r²SCAN on HSE06 geometries gives As_Ga–H_i in GaAs (charge 0, spin 1/2, about C3v symmetry, nucleus: As with 3 Ga at 2.43 Å, 4.06 Å from the atom with the most spin) (remark: this charge is never the stable one; rough, as it's sensitive to the k-mesh) a quadrupole coupling eQVzz/h of ⁷⁵As of -30.9 MHz.